formula & symmetry & case & functional & theoretical VBM–CBM gap [eV] \\
\hline
Sn4Ge3PbSi2 & R3m & - & PBEsol+SOC & 0.0 \\
cubic Fe1 Ni7 & Fm-3m, #225 & same cell size and shape as FePd7 & DFT (LDA) & 0.0 \\
rhombohedral S1 Se2 Zr3 & R32, #155 & - & DFT (r2SCAN) & 0.0 \\
tetragonal Ag1 La1 O1 Se1 & P4/nmm, #129 & [001] axis strained uniaxially by -2% & hybrid DFT (HSE06) & 2.2 \\